DFT results

## Ga2Sn in Fd-3m, #227
r2SCAN results
density of states at the Fermi level: 0.45 per eV per atom

## Ba2AgAu in Pmc21
r2SCAN results
stiffness coefficient c11: 47.0 GPa
stiffness coefficient c12: 22.6 GPa
stiffness coefficient c13: 24.6 GPa
stiffness coefficient c22: 40.4 GPa
stiffness coefficient c23: 18.5 GPa
stiffness coefficient c33: 43.7 GPa